DFT results

KMoPO5Cl in P4/nmm, (100) surface, 6.4 Å film | PET-OMat-S (machine-learned potential) | surface energy: 0.17 J/m^2
orthorhombic CuLa2Sn6 in #38, (010) surface, t_film = 4.5 Å | HISS (remark: doubtful: it includes the strain energy of another functional's geometry) | surface energy: 0.80 J/m^2